Computed values

r2SCAN run on ZnInGaSe2S2 in P1 finished: bulk over shear modulus = 1.79, longitudinal sound speed = 3.98 km/s, transverse sound speed = 2.25 km/s, mean sound speed = 2.51 km/s, Debye temperature = 257 K, minimum lattice thermal conductivity = 0.56 W/(m K)